## CH2CHCHCH2/Ir(111)
rev-vdW-DF2 results
smallest bond length between C of the adsorbate and Ir of the surface: 2.13 Å
longest C–C bond in the adsorbed species: 1.49 Å